First-principles data

MS2 gives hexagonal HfCuGa [P63mc] a formation energy of -0.46 eV/atom.
HSE06 predicts that monoclinic Sr2VO(AsO4)2 [Cc] has a formation energy of -2.27 eV/atom.
r2SCAN+rVV10 gives monoclinic Ge4Te3Se [P2/c] a formation energy of -0.05 eV/atom.
r2SCAN+U predicts that Ga2VO4 [P4122] has a formation energy of -2.19 eV/atom.
r2SCAN gives cubic AgAl5S8 [F-43m] a formation energy of -1.12 eV/atom.
r2SCAN gives TaGe [Pnma] a formation energy of -0.07 eV/atom.
r2SCAN+U gives triclinic Cu9(PO4)8 [P-1] a formation energy of -1.63 eV/atom.
r2SCAN predicts that LiI [Fm-3m] (no spin) has a formation energy of -1.37 eV/atom. Experiment gives LiI (cubic, Fm-3m) a formation enthalpy of -271 kJ/mol, or -1.4 eV/atom.
HSEsol predicts that Cu5FeO8 [F-43m] has a formation energy of -0.69 eV/atom.
r2SCAN gives monoclinic HfWO4 [P2/c] a formation energy of -2.77 eV/atom.
r2SCAN predicts that Ba2AgInO4 [P4/mmm] has a formation energy of -2.06 eV/atom.
r2SCAN predicts that Zr2TiC2 [C2/m] has a formation energy of -0.85 eV/atom.
r2SCAN+D4 gives rock-salt yttrium bismuthide [Fm-3m] a formation energy of -1.13 eV/atom. As measured, YBi (Fm-3m) has a formation enthalpy of -44 kcal/mol (NaCl type).
revTPSS gives O3-NaScO2 a formation energy of -2.90 eV/atom.
r2SCAN+rVV10 gives triclinic HZO [P-1] a formation energy of -3.83 eV/atom.
r2SCAN predicts that tetragonal Fe2BeSi [I4/mmm] has a formation energy of -0.17 eV/atom.